At the transition-state theory on rev-vdW-DF2//r²SCAN+rVV10 (no better than guessing on published processes) level, the initial uptake of MoO2Cl2 after the inhibitor CF3COOH (100 Pa; a layer with a one-molecule gap in each cell wherever it stays) on bare Mo(110) versus amorphous Si3N4 with 4.3 NH2 and 4.3 NH per nm² (precursor at 10 Pa) (remark: this method missed its lab check on sticking probabilities; first steps on ideal surfaces, not a film's selectivity; one patch of a glass that a learned potential made; the limits are for a further step that takes 1 s or no time; the slab has a lower form; this approach missed its lab check on selectivity; uptake on Mo(110) is rough; uptake on Si3N4 may be too high) shows a lower limit of log10 r_uptake(Mo(110)) − log10 r_uptake(Si₃N₄) at 250 °C of 1.6, a lower limit of log10 r_uptake(Mo(110)) − log10 r_uptake(Si₃N₄) at 400 °C of -1.7, a maximum log10 ratio of uptake rates, Mo(110) over Si₃N₄, at 250 °C (upper bound) of 7.9 and a maximum log10 ratio of uptake rates, Mo(110) over Si₃N₄, at 400 °C (upper bound) of 7.2.